Calculated properties

bare Ru(0001), intact adsorbed Ti(OiPr)4, coverage 0.63 per nm² | r2SCAN on r2SCAN+rVV10 geometries | work function with the adsorbate present: 3.40 eV
bare Al(111), adsorbed product of the step GaMe3 → GaMe2* + Me*, coverage 0.91 per nm² | r2SCAN on r2SCAN+rVV10 geometries (remark: the product may have lower forms) | work function with the adsorbate present: 4.11 eV